Calculated properties

Crystal	Symmetry	System	Method	Remark	Result
alpha-quartz SiO2	-	lithium interstitial (Li_{i}), net spin 0 μB at charge +1 and 1 μB at charge 0	DD-r2SCAN	one charge is never the lowest (negative U)	ΔQ (+1/0) 4.69 amu^½ Å; peak atomic displacement for the +1/0 charge-state pair 0.55 Å
α-GaN	-	vacancy–cadmium complex (V_{N}–Cd_{Ga}), net spin 0 μB at charge +2 and 1 μB at charge +1	DFT (r2SCAN)	one charge is never the lowest (negative U)	ΔQ (+2/+1) 4.61 amu^½ Å; peak atomic displacement for the +2/+1 charge-state pair 0.31 Å
monoclinic HfO2	P21/c	oxygen-site phosphorus (P_{O}), on the O site with 3 Hf neighbours at a mean 2.08 Å, net spin 1 μB at charge +6 and 0 μB at charge +5, in a metastable form at charge +5	DD-r2SCAN	it has rearranged away from the named sites; one charge is never the lowest (negative U); an unsure charge correction	ΔQ (+6/+5) 6.29 amu^½ Å; peak atomic displacement for the +6/+5 charge-state pair 0.65 Å
Si-I	-	substitutional rhenium atom (Re_{Si}), net spin 2 μB at charge +1 and 1 μB at charge 0	hybrid DFT (HSE06)	-	ΔQ (+1/0) 0.62 amu^½ Å; peak atomic displacement for the +1/0 charge-state pair 0.04 Å
CuAu-type In0.5Ga0.5As	-	missing indium atom (V_{In}), net spin 1 μB at charge 0 and 2 μB at charge -1	hybrid DFT (HSE06)	-	ΔQ (0/-1) 7.57 amu^½ Å; peak atomic displacement for the 0/-1 charge-state pair 0.47 Å
Al2O3/Al0.25Ga0.75N(0001) interface with a nearby oxygen vacancy	-	0.8 Å into the amorphous Al2O3 from interface 1, the Ga face, (0001), of Al0.25Ga0.75N against Al2O3, at a site bonded to 2 Al + 1 Ga	hybrid DFT (HSE06)	one site in one model; a nearby site is lower; a lower state of another sort isn't counted; a lower structure may be missing; this method missed its lab check; includes rebonding	ΔQ (+2/0) 7.7 amu^½ Å
zinc-blende Si0.5Ge0.5	F-43m	silicon-site manganese (Mn_{Si}), an ordered alloy, net spin 3 μB at charge 0 and 4 μB at charge -1	HISS	may be a broken-symmetry spin state	ΔQ (0/-1) 2.71 amu^½ Å; peak atomic displacement for the 0/-1 charge-state pair 0.14 Å
4H-SiC	-	vacancy–boron complex (V_{C}–B_{Si}), on the hexagonal site of C and the quasi-cubic site of Si, net spin 0 μB at charge +1 and 1 μB at charge 0, in a metastable form at charge +1	hybrid DFT (HSE06)	-	ΔQ (+1/0) 1.49 amu^½ Å; peak atomic displacement for the +1/0 charge-state pair 0.16 Å
β-Si3N4	P63/m	vacancy–magnesium complex (V_{N}–Mg_{Si}), on the N site with 3 Si neighbours at a mean 1.74 Å, net spin 1 μB at charge -2 and 0 μB at charge -3	DFT (r2SCAN)	the pair isn't bound at some charges	ΔQ (-2/-3) 1.37 amu^½ Å; peak atomic displacement for the -2/-3 charge-state pair 0.11 Å
O vacancy near the SiO2/4H-SiC interface on the polar basal-plane faces	-	5.3 Å into the amorphous SiO2 from interface 2, the C face, (000-1), of 4H-SiC against SiO2, at a site bonded to 2 Si	hybrid DFT (HSE06)	one site in one model; one charge is only metastable; this method missed its lab check; includes rebonding	ΔQ (+1/0) 16.6 amu^½ Å
monoclinic Ga2O3	-	gallium-site nickel (Ni_{Ga}), on the Ga site with 6 O neighbours at a mean 2.00 Å, net spin 0 μB at charge +1 and 1 μB at charge 0	DD-r2SCAN	-	ΔQ (+1/0) 1.90 amu^½ Å; peak atomic displacement for the +1/0 charge-state pair 0.20 Å
ordered Hf0.5Zr0.5O2	Pc	hafnium-site magnesium (Mg_{Hf}), net spin 0 μB at charge 0 and 1 μB at charge -1	DFT (r2SCAN)	the same atoms are lower as another defect; one charge is never the lowest (negative U)	ΔQ (0/-1) 5.50 amu^½ Å; peak atomic displacement for the 0/-1 charge-state pair 0.93 Å
alpha-Al2O3	-	aluminum-site rhodium (Rh_{Al}), net spin 1 μB at charge -1 and 2 μB at charge -2	DFT (r2SCAN)	-	ΔQ (-1/-2) 1.93 amu^½ Å; peak atomic displacement for the -1/-2 charge-state pair 0.15 Å
C	Fd-3m	substitutional beryllium atom (Be_{C}), net spin 1 μB at charge -1 and 0 μB at charge -2	hybrid DFT (HSE06)	-	ΔQ (-1/-2) 0.46 amu^½ Å; peak atomic displacement for the -1/-2 charge-state pair 0.10 Å